## initially bare hexagonal La2O3(0001), after adsorbing 0.8 HBr per nm², reaction HBr(g) → HBr(surface, split or whole), 1.20 nm² cell
RPBE//r²SCAN+rVV10 results
remark: not checked against measurements
average ΔE of reaction over the coverage range from zero to the present coverage: -1.22 eV

## fluorinated TiO2 anatase (101) carrying 5.2 atop and 5.2 bridging F per square nanometre, after each of 3.4 O per square nanometre was replaced by 2 F, reaction O(surface) + 2 HF(g) → 2 F(surface) + H2O(g), 1.16 nm² surface cell
r²SCAN+rVV10 results
remark: not checked against measurements; a rebuilt layer, which a real surface needn't reach
average ΔE of reaction over the coverage range from zero to the present coverage: -0.81 eV
incremental reaction energy, averaged from 2.6 per nm² up to this coverage: -0.89 eV

## Ge(111), with one H on each top Ge atom, after replacing 4.8 H per nm² by F, reaction H(surface) + 1/2 F2(g) → F(surface) + 1/2 H2(g), 1.25 nm² cell
r²SCAN+rVV10 results
remark: this method missed its lab check on metals
average ΔE of reaction over the coverage range from zero to the present coverage: -3.16 eV

## initially bare Au(100), after adsorbing 11.9 S per nm², reaction S(g) → S(surface), 1.34 nm² cell
RPBE//r²SCAN+rVV10 results
remark: r2SCAN+rVV10 missed its lab check; a rebuilt layer, which a real surface needn't reach
average ΔE of reaction over the coverage range from zero to the present coverage: -2.99 eV

## I/Si(100), coverage 10.2 I nm⁻², adsorbed on the clean p(2×2) buckled-dimer reconstruction, reaction 1/2 I2(g) → I(surface), 1.18 nm² surface cell
RPBE//r²SCAN+rVV10 results
remark: r2SCAN+rVV10 missed its lab check on metals; a rebuilt layer, which a real surface needn't reach
average ΔE of reaction over the coverage range from zero to the present coverage: -0.75 eV
incremental reaction energy, averaged from 8.5 per nm² up to this coverage: -0.17 eV

## 4H-polytype SiC(000-1) with a single H on each top C atom, after it has adsorbed 2.0 H per nm², reaction 1/2 H2(g) → H(surface), 0.98 nm² surface cell
HSE06//r²SCAN+rVV10 results
remark: r2SCAN+rVV10 missed its lab check on metals; a rebuilt layer, which a real surface needn't reach; on the hexagonally stacked one of this polytype's two terraces
average ΔE of reaction over the coverage range from zero to the present coverage: 0.36 eV

## I-covered Nb(110) at a coverage of 6.5 I atoms/nm², starting from the clean surface, reaction 1/2 I2(g) → I(surface), 0.92 nm² surface cell
RPBE//r²SCAN+rVV10 results
remark: r2SCAN+rVV10 missed its lab check
average ΔE of reaction over the coverage range from zero to the present coverage: -2.07 eV
incremental reaction energy, averaged from 4.3 per nm² up to this coverage: -1.52 eV

## initially bare tetragonal SrTiO3(001), TiO2-ended, after replacing 2.5 O per nm² by S, reaction O(surface) + H2S(g) → S(surface) + H2O(g), 1.21 nm² surface cell
RPBE//r²SCAN+rVV10 results
remark: not checked against measurements; a rebuilt layer, which a real surface needn't reach
average ΔE of reaction over the coverage range from zero to the present coverage: -0.86 eV
incremental reaction energy, averaged from 0.8 per nm² up to this coverage: -1.44 eV